First-principles data

r2SCAN+rVV10 gives ordered Sn0.25Ge0.25Si0.5O2 (C2/m, no. 12) a ΔEf of -2.35 eV per atom.

r2SCAN+D3(BJ) gives SnInAu (P4_2/mmc, no. 131) (remark: doubtful: it includes the strain energy of another functional's geometry) a ΔEf of -0.19 eV per atom.

SCAN+rVV10 predicts that ordered Rb0.8K0.2H (R-3m, no. 166) has a ΔEf of -0.28 eV per atom.

GGA-PBEsol predicts that Cs2PbZn2S4 (C2/m) has a ΔEf of -0.92 eV per atom.